Simulation summary

Crystal & Functional & Formation energy [eV per atom] \\
\hline
delta-Mg(BH$_4$)$_2$ & DFT-r2SCAN & -0.22 \\